{"compound": "Sn substituting for Cu in amorphous Cu₅₀Zr₅₀", "system": "average over sites", "method": "DFT (r2SCAN)", "remark": "a learned potential made the glass", "QTAIM charge of Sn [e]": -1.05, "Bader atomic volume of Sn [Å^3]": 24.1, "μ(Sn) [μ_B]": 0, "nearest-neighbour distance from Sn [angstrom]": 2.57}